Computed values

- LaGe2 (R-3m, #166): GGA-PBEsol calculated band-gap energy 0.00 eV [experiment: LaGe2 (ThSi2 type (tI12), I41/amd): band gap 0 eV (a metal, no gap)]
- 15R-ZnS: r2SCANh calculated band-gap energy 3.45 eV [experiment: ZnS (phase not stated): band gap 3.68 eV (300 K, direct)]
- W3MoS3Se5 (P3m1, #156): r2SCAN0 calculated band-gap energy 1.69 eV
- SiO2 (Pnma): HSE calculated band-gap energy 8.13 eV [experiment: SiO2 (amorphous, fused silica): band gap 9.0 eV (298 K)]
- CaMg2Se3 (Immm, #71): r2SCAN+D4 calculated band-gap energy 2.93 eV
- SrCuAsF (P4/nmm, #129), [100]–[001] shear strain: +1.12%: HSEsol calculated band-gap energy 0.00 eV
- ScRh3B2 (P6/mmm), +4.5% shear strain between [0001] and [1-100]: HSE calculated band-gap energy 0.00 eV
- Li4IClBr2 (I-4): r2SCANh calculated band-gap energy 5.74 eV
- TiTa2NbC4 (P4/mmm, #123): PBEsol+DMFT calculated band-gap energy 0.00 eV
- AuRhF4 (Cmmm, #65): HSE06+D3(BJ) calculated band-gap energy 1.80 eV
- Al3P2As (Cm, #8): r²SCAN calculated band-gap energy 1.76 eV
- Sc2PtCuAl4 (Amm2, #38): GGA-PBEsol calculated band-gap energy 0.00 eV
- GeSi3 (P2/m, #10), -0.5% (010) biaxial strain: HISS calculated band-gap energy 0.95 eV
- In2GaSe3 (C2/m, #12): r2SCAN+rVV10 calculated band-gap energy 1.22 eV
- Sr2TeBr2 (R-3m), +0.75% uniaxial strain along [0001]: rev-vdW-DF2 calculated band-gap energy 2.72 eV
- ZrRuNiZn (Pmmm): r²SCAN calculated band-gap energy 0.00 eV